First-principles data

| Compound | Case | Method | Remark | Electric displacement field (D) at the film midplane [μC/cm2] |
|---|---|---|---|---|
| a shorted capacitor of wurtzite GaN (0001) between CoAl(110) electrodes | 8 cation planes thick, CsCl-type CoAl strained to fit the film, abrupt single-domain model | r2SCAN+rVV10 | not checked against measurements; sensitive to spin | 138.3 |
| a shorted capacitor of tetragonal (P4mm) PbTiO3 (001) between VN(001) electrodes | 17 cation planes thick, ending in TiO2, rock-salt VN strained to fit the film, abrupt single-domain model | r2SCAN+rVV10 | not checked against measurements; the electrode is strained by up to 5.3%; sensitive to the k-mesh; carriers spilled into the film in r2SCAN+rVV10, so barriers and fields reflect a pinned band edge, not the interface | 77.9 |